DFT results

Task: estimate the HSE06 result for the Ti_Mo-V_Te defect pair in a free-standing 2H-MoTe$_{2}$ monolayer (remark: such sites, shapes and spins missed their lab check).
Answer: d$_{min}$(Ti–Te) in charge state +1 2.66 Å, net Bader charge of Ti in the +1 charge state 1.43 e, d$_{min}$(Ti–Te) in charge state 0 2.64 Å, net Bader charge of Ti in the 0 charge state 1.42 e, d$_{min}$(Ti–Te) in charge state -1 2.65 Å and net Bader charge of Ti in the -1 charge state 1.42 e

Task: estimate the HSE06 result for Ti$_{\mathrm{Ge}}$ in α-GeTe [R3m, No. 160].
Answer: nearest-neighbour distance d$_{NN}$ of Ti (neighbour: Te), charge +1 2.85 Å, Ti dopant offset from the lattice site at q = +1 0.33 Å, nearest-neighbour distance d$_{NN}$ of Ti (neighbour: Te), charge 0 2.88 Å and Ti dopant offset from the lattice site at q = 0 0.21 Å

Task: estimate the r²SCAN+rVV10 result for Ti on Zn's site in ZnTe [F-43m].
Answer: nearest-neighbour distance d$_{NN}$ of Ti (neighbour: Te), charge +1 2.70 Å, Ti dopant offset from the lattice site at q = +1 0.10 Å, nearest-neighbour distance d$_{NN}$ of Ti (neighbour: Te), charge 0 2.75 Å, Ti dopant offset from the lattice site at q = 0 0.06 Å, nearest-neighbour distance d$_{NN}$ of Ti (neighbour: Zn), charge -1 2.78 Å and Ti dopant offset from the lattice site at q = -1 2.55 Å